crystal & system & theory & remark & ΔE$_{seg}$ for the lowest-energy segregation site, bulk MoSi$_2$ substitutional reference (negative = attractive) [eV] \\
\hline
substitutional Al on Mo sites at the MoSi$_2$(110)/TaN(0001) interface (tetragonal MoSi$_2$, N-terminated WC-type TaN) & 0.71 nm² of interface per solute atom, surface cell ratio 4:9, relative rotation 0.1°, residual TaN strain 2.8% / 2.5% & RPBE & not checked against measurements; an idealized interface, with no sites tried inside the TaN; a lower, rearranged form isn't counted & -3.70 \\